First-principles data

Calculations on CuSnGe2O6 (R3) with DFT (r2SCAN) (remark: doubtful: it includes the strain energy of another functional's geometry) yield an E_form of -1.39 eV atom⁻¹.